rev-vdW-DF2 predicts that MgZnSe2 [P-4m2, #115] has an enthalpy of mixing ΔH_mix from the F-43m end members ZnSe and MgSe of 18.38 meV/atom.